Computed values

(100)-oriented Hf2Ti2BiSb surface (space group I4mm, tetragonal), film thickness 7.9 Å by vdW-DF3-opt1 (remark: doubtful: it includes the strain energy of another functional's geometry) => γ_surf 1.72 J/m^2
(11-20)-oriented PtNi3Cu2Al4 surface (space group P3m1, trigonal), film thickness 4.0 Å by LDA (remark: doubtful: it includes the strain energy of another functional's geometry) => γ_surf 1.96 J/m^2
(11-20)-oriented Ga3Al2N2As3 surface (space group R3m, rhombohedral), film thickness 7.3 Å by HSE06 (remark: doubtful: it includes the strain energy of another functional's geometry) => γ_surf 0.09 J/m^2
(100)-oriented Y2Sc2Ge2N surface (space group I4/mmm, tetragonal), film thickness 6.4 Å by LDA (remark: doubtful: it includes the strain energy of another functional's geometry) => γ_surf 1.73 J/m^2
(010)-oriented FeIr4Rh3 surface (space group C2/m, monoclinic), film thickness 6.7 Å by PBEsol => γ_surf 3.05 J/m^2
TiCu3Al2 (space group P63/mmc), (10-10) surface, 3.5 Å film by LDA (remark: doubtful: it includes the strain energy of another functional's geometry) => γ_surf 2.08 J/m^2
(110)-oriented V5WRu4 surface (space group P4/mmm, tetragonal), film thickness 8.5 Å by LDA (remark: doubtful: it includes the strain energy of another functional's geometry) => γ_surf 3.12 J/m^2
SrNiF6 (space group R-3m), (11-20) surface, 10.7 Å film by r²SCAN => γ_surf 0.28 J/m^2
(110)-oriented Pt3Ni7 surface (space group Pmm2, orthorhombic), film thickness 8.4 Å by HSE06 (remark: doubtful: it includes the strain energy of another functional's geometry) => γ_surf 1.22 J/m^2
(10-10)-oriented KPbBi surface (space group P6_3mc, hexagonal), film thickness 16.1 Å by PBEsol => γ_surf 0.52 J/m^2
Li2CeN2 (space group P-3m1), (10-11) surface, 10.7 Å film by LAK (remark: doubtful: it includes the strain energy of another functional's geometry) => γ_surf 0.68 J/m^2
AgInSe2 (space group Pna21), (100) surface, 7.3 Å film by r2SCAN+rVV10 => γ_surf 0.40 J/m^2
(001)-oriented SrCaAg surface (space group C2/m, monoclinic), film thickness 14.5 Å by MS-PBEl (remark: doubtful: it includes the strain energy of another functional's geometry) => γ_surf 0.52 J/m^2
CsHO (space group Pnma), (100) surface, 8.8 Å film by HSE06 => γ_surf 0.18 J/m^2
(10-10)-oriented Sc2GeSe surface (space group R-3m, rhombohedral), film thickness 4.4 Å by BEEF-vdW (remark: doubtful: it includes the strain energy of another functional's geometry) => γ_surf 1.01 J/m^2
(100)-oriented CoCu2Al4 surface (space group C2/m, monoclinic), film thickness 12.5 Å by PBEsol => γ_surf 1.22 J/m^2
Nb5AlSn2 (space group I4/mcm), (101) surface, 9.2 Å film by PET-OMat-S (machine-learned potential) => γ_surf 1.68 J/m^2
Ta6Nb5 (space group C2/m), (001) surface, 18.5 Å film by r²SCAN => γ_surf 2.80 J/m^2
(010)-oriented Mg2Ir2Al surface (space group Immm, orthorhombic), film thickness 11.1 Å by r²SCAN => γ_surf 2.19 J/m^2
(11-20)-oriented RhPt3 surface (space group R-3m, rhombohedral), film thickness 12.4 Å by r2SCAN+SOC (remark: doubtful: it includes the strain energy of another functional's geometry) => γ_surf 2.19 J/m^2
Nb4N5 (space group I4/m), (100) surface, 3.4 Å film by PBEsol => γ_surf 1.97 J/m^2
(110)-oriented Ti4VPd3 surface (space group P4/mmm, tetragonal), film thickness 10.2 Å by GAM (remark: doubtful: it includes the strain energy of another functional's geometry) => γ_surf 1.98 J/m^2
(110)-oriented BaSrIn surface (space group F-43m, cubic), film thickness 14.4 Å by PBEsol => γ_surf 0.45 J/m^2
(100)-oriented YAuO surface (space group P4/nmm, tetragonal), film thickness 9.5 Å by SG4 (remark: doubtful: it includes the strain energy of another functional's geometry) => γ_surf 1.01 J/m^2